Simulation summary

At the DFT-r2SCAN level, the N_O substitutional defect near the Al₂O₃/Al₀.₂₅Ga₀.₇₅N(0001) interface (Ga-face (0001) Al₀.₂₅Ga₀.₇₅N against a-Al₂O₃, interface 1, 0.7 Å into the amorphous side, local environment 2 Al + 1 Ga) (remark: one site in one model; the same calculation in HSE06 missed its lab check) shows a transition level above valence band of Al0.25Ga0.75N (0/-1) of 1.90 eV.
At the CCSD(T)//ωB97X-D3(BJ) level, the gas-phase dissociative electron attachment e⁻ + Sb(OEt)3 → Sb(OEt)2 + OEt⁻ (remark: not checked against measurements) shows a thermochemical threshold energy at 0 K of 1.74 eV.
At the r2SCAN+rVV10//rev-vdW-DF2 level, SiClF* on Si-terminated ZrSi₂(021) (c < a < b) (remark: the same calculation in rev-vdW-DF2 missed its lab check) shows a formation energy (against HF(g), SiH4(g), HCl(g) and H2(g)) of -3.06 eV.
According to DFT-HSE06, C on Si's site next to interstitial C in 4H-SiC (P63mc) (in its lowest form at each charge) (remark: the spin is unsure; not checked against measurements) has a transition level above the valence band top at a hydrostatic volume change of -1.5% (+1/0) of 1.634 eV, a transition level above the valence band top at a hydrostatic volume change of +1.5% (+1/0) of 1.605 eV, a transition level above the valence band top at -2% biaxial strain in the (001) plane (+1/0) of 1.544 eV, a transition level above the valence band top at +2% biaxial strain in the (001) plane (+1/0) of 1.519 eV, a transition level above the valence band top at -1% strain under uniaxial stress along [100] in the most favourable orientation (+1/0) of 1.546 eV and a transition level above the valence band top at +1% strain under uniaxial stress along [100] in the most favourable orientation (+1/0) of 1.578 eV.